Calculated properties

bilayer of V₂NiSe₄
functional: r2SCAN+rVV10
remark: this method failed a lab check: work of separation
separation energy per unit area: 0.371 J m⁻²

Si₁₋ₓGeₓ (x = 0.0625)/Si₁₋ₓSnₓ (x = 0.125) heterojunction, (001) orientation, at the in-plane lattice constant of Si₀.₆₂₅Ge₀.₃₇₅
functional: HSE06 with spin–orbit coupling
conduction band offset (Si₀.₈₇₅Sn₀.₁₂₅ relative to Si₀.₉₃₇₅Ge₀.₀₆₂₅): 0.157 eV
valence band offset (Si₀.₉₃₇₅Ge₀.₀₆₂₅ relative to Si₀.₈₇₅Sn₀.₁₂₅): -0.266 eV
theoretical energy gap of Si₀.₉₃₇₅Ge₀.₀₆₂₅: 0.892 eV
theoretical energy gap of Si₀.₈₇₅Sn₀.₁₂₅: 0.783 eV